Calculated properties

a-InGaZnO₄ at a low density of 5.24 g/cm³, Ga atom (neighbours O at 1.82, 1.82 and 1.87 Å; nearest metal Ga at 2.77 Å; 1.57 Å from the defect) with the most spin in its sphere at an O vacancy (charge +1; the missing O was bonded to 2 Ga and 1 Zn; nearest metals Ga at 1.6 Å, Ga at 1.8 Å, Zn at 2.0 Å, Zn at 3.1 Å and Ga at 3.7 Å) by LAK on r2SCAN geometries (remark: a learned potential made the glass; this form is never the stable one in HSE06) -> net s spin on the atom (in its PAW sphere) 0.047 electrons, net p spin on the atom (in its PAW sphere) 0.087 electrons, net d spin on the atom (in its PAW sphere) 0.018 electrons